First-principles data

crystal; case; method; remark; result
polar Pca2₁ phase of Hf₀.₅Zr₀.₅O₂ with 3.12 cat.% Be and compensating vacancies on 1.56% of O sites; on a (111) polar-phase template at -2% epitaxial strain, in its own energetically favored orientation, one Zr₁₆Hf₁₅BeO₆₃ quasirandom configuration; r2SCAN; not checked against measurements; computed band gap Eg (counting any defect levels) 4.39 eV
perovskite-type BaTiO₃ in which calcium replaces 2 of the barium atoms and hafnium replaces 2 of the titanium atoms in 8 formula units; one quasirandom arrangement, vanishing stress tensor, sp. gr. Cm; HSE06 on r2SCAN+rVV10 geometries; not checked against measurements; computed band gap Eg 3.97 eV
HfO₂, tetragonal, S.G. P42/nmc, cation sites 6.25% Ca and 6.25% W; σ = 0, single SQS configuration, Hf₂₈Ca₂W₂O₆₄; PBEsol; "not checked against measurements; the tetragonal cell is distorted, and is tetragonal only on average"; computed band gap Eg (counting any defect levels) 2.84 eV
antipolar orthorhombic (Pbca) Hf0.5Zr0.5O2 with S on 1.56% of the anion sites; σ = 0, single SQS configuration, Hf₁₆Zr₁₆O₆₃S; r2SCAN; not checked against measurements; computed band gap Eg (counting any defect levels) 3.68 eV
perovskite SrHfO3 with 1 Zn for Hf and 1 O vacancy in 8 formula units; lowest arrangement found, stress-free, space group P1; PBEsol; not checked against measurements; computed band gap Eg 2.31 eV
heterobilayer of ZrSSe over SnSe₂, stacked AbC AcB, with atomic planes Se, Zr, S from the bottom up in the upper layer; stacking notation starts at the bottom, capitals mark anions, common in-plane lattice imposed on the layers; r2SCAN+rVV10; not checked against measurements; computed band gap Eg 0.96 eV
Y-doped AlN in the planar-constrained layered hexagonal phase (8.33% cation substitution, dopants sequentially filling neighboring (0001) planes); relaxed lattice, Al₄₄Y₄N₄₈ simulation cell; LDA; the same calculation in HSE06 missed its lab check; computed band gap Eg (counting any defect levels) 2.68 eV
wurtzite AlN with 16.7% Ca and 16.7% Ti on the cation sublattice; (0001) film, -1% biaxial strain, one Al₃₂Ca₈Ti₈N₄₈ SQS, lowest-barrier unconstrained switching path found, 48 f.u.; HSE06 on r2SCAN+rVV10 geometries; -; computed band gap Eg (at the transition state) 2.68 eV
SnS₂-supported PtSSe layer (Se-Pt-S bottom to top) in AbC AbC registry; stacking notation starts at the bottom, capitals mark anions, common in-plane lattice imposed on the layers; rev-vdW-DF2 with spin-orbit coupling; not checked against measurements; computed band gap Eg 0.30 eV
layered hexagonal AlN alloyed with Be and Hf (8.33% and 8.33% of the cation sublattice, respectively), flat layers imposed; σ = 0, single SQS configuration, Al₄₀Be₄Hf₄N₄₈; LDA; the same calculation in HSE06 missed its lab check; computed band gap Eg (counting any defect levels) 2.18 eV
antipolar orthorhombic (Pbca) HfO2 with Mg on 3.12% of the cation sites and Mo on 3.12% of the cation sites; stress-free, one quasi-random Hf30MgMoO64 cell; HSE06 on r2SCAN+rVV10 geometries; not checked against measurements; computed band gap Eg (counting any defect levels) 3.09 eV
Ruddlesden-Popper Sr5Ti4O13; (001) film clamped to the lattice of LaNiO3, space group Ccce; DD-PBE0 on r2SCAN+rVV10 geometries; not checked against measurements; computed band gap Eg 3.61 eV
polar Pca2₁ phase of Hf₀.₅Zr₀.₅O₂ with 12.5 cat.% Sc and compensating vacancies on 3.12% of O sites; (111) film, 0% biaxial strain, one Hf₁₄Zr₁₄Sc₄O₆₂ SQS, lowest-barrier unconstrained switching path found, 32 f.u.; HSE06 on r2SCAN+rVV10 geometries; -; computed band gap Eg (at the transition state) 5.41 eV
16-formula-unit wurtzite CaO supercell with 2 Zn_Ca; single special quasi-random cell, stress-free bulk, Pm; HSE06 on r2SCAN+rVV10 geometries; "not checked against measurements; the wurtzite cell's phonons weren't tested"; computed band gap Eg 4.36 eV
Pca21 Hf₀.₅Zr₀.₅O₂ with Se replacing 1.56% of the anions; stress-free, single Hf₁₆Zr₁₆O₆₃Se special quasirandom structure, collective polarization reversal through the nonpolar tetragonal intermediate; HSE06 on r2SCAN+rVV10 geometries; the tetragonal structure is distorted; computed band gap Eg (at the transition state) 4.40 eV
t-phase Hf₀.₂₅Zr₀.₇₅O₂ (P42/nmc) with 6.25% La (cation-site basis) and 1.56% compensating O vacancies (O-site basis); σ = 0, single SQS configuration, Zr₂₃Hf₇La₂O₆₃; HSE06 on r2SCAN+rVV10 geometries; not checked against measurements; computed band gap Eg (counting any defect levels) 5.57 eV
polar orthorhombic (Pca21) ZrO₂ with La on 6.25% of the cation sites and Nb on 6.25% of the cation sites; (001)-oriented film at 0% epitaxial strain, biaxial, one Zr₂₈La₂Nb₂O₆₄ special quasirandom structure, uniform switching through the t-phase; HSE06 on r2SCAN+rVV10 geometries; -; computed band gap Eg (at the transition state) 4.85 eV
zinc blende GaN with Li on 8.33% of the cation sites and Zr on 16.7% of the cation sites; stress-free, one quasi-random Ga36Zr8Li4N48 cell; HSE06 on r2SCAN+rVV10 geometries; this method missed its lab check; computed band gap Eg (counting any defect levels) 1.81 eV
GaN in the NaCl (B1) structure containing 16.7% zinc and 16.7% tin on the metal sites; σ = 0, single SQS configuration, Ga₃₂Zn₈Sn₈N₄₈; PBEsol; the same calculation in HSE06 missed its lab check; computed band gap Eg (counting any defect levels) 0.77 eV
antipolar orthorhombic Hf₀.₅Zr₀.₅O₂ (space group Pbca) in which gadolinium substitutes for 12.5% of the cations and fluorine for 6.25% of the anions; σ = 0, single SQS configuration, Hf₁₄Zr₁₄Gd₄O₆₀F₄; HSE06 on r2SCAN+rVV10 geometries; "not checked against measurements; 4f levels left out"; computed band gap Eg (counting any defect levels) 5.62 eV
layered hexagonal (held flat) ZnO with Na on 8.33% of the cation sites and In on 8.33% of the cation sites; stress-free, one quasi-random Zn40Na4In4O48 cell; HSE06 on r2SCAN+rVV10 geometries; this method missed its lab check; computed band gap Eg (counting any defect levels) 2.21 eV
Ga:ZrO₂ in the antipolar Pbca phase, 12.5 cation% Ga, with compensating V_O on 3.12% of O sites; on a (001) polar-phase template at -2% epitaxial strain, in its own energetically favored orientation, one Zr₂₈Ga₄O₆₂ quasirandom configuration; HSE06 on r2SCAN+rVV10 geometries; not checked against measurements; computed band gap Eg (counting any defect levels) 5.18 eV
polar orthorhombic (Pca21) HfO₂ with Mg on 3.12% of the cation sites and Nb on 6.25% of the cation sites; σ = 0, single SQS configuration, Hf₂₉Nb₂MgO₆₄; PBEsol; not checked against measurements; computed band gap Eg (counting any defect levels) 3.09 eV
perovskite SrZrO3 with 1 W for Zr and 1 Sr vacancy in 8 formula units; lowest arrangement found, stress-free, space group P1; DD-PBE0 on r2SCAN+rVV10 geometries; not checked against measurements; computed band gap Eg 4.30 eV